beta-Ga2O3 (C2/m), Zn on Ga's site next to interstitial H, charge +1, spin 1/2, on the Ga site with 4 O at a mean 1.84 Å, about C1 symmetry
functional: r²SCAN on HSE06 geometries
net spin on all the Ga atoms: -0.02 electrons
net spin on all the H atoms: 0.00 electrons
net spin on all the O atoms: 1.01 electrons
net spin on all the Zn atoms: 0.01 electrons

wurtzite GaN (P63mc), Sc on Ga's site next to interstitial N, charge +2, spin 1/2, about Cs symmetry
functional: PBEsol on HSE06 geometries
net spin on all the Ga atoms: 0.10 electrons
net spin on all the N atoms: 0.87 electrons
net spin on all the Sc atoms: 0.03 electrons